Computed values

CCSD(T)//ωB97X-D3(BJ) gives the gas-phase electron-impact dissociative ionization GeCl + e⁻ → Ge⁺ + Cl + 2e⁻ (remark: not checked against measurements) a minimum energy thermochemically required for the reaction at 0 K of 11.77 eV.

r2SCAN gives interstitial B at the coincidence interface of Al-terminated θ-CuAl2(001) with TiN(001) (most stable interstitial site, one solute atom per 0.72 nm², matched at 1:4 surface cells, rotated by 0°, TiN strained by 0.3% and 0.3%) (remark: not checked against measurements; an idealized interface, with no sites tried inside the TiN) a segregation energy from the CuAl2 lattice interior, interstitial reference site (negative = stable segregation) of -0.38 eV.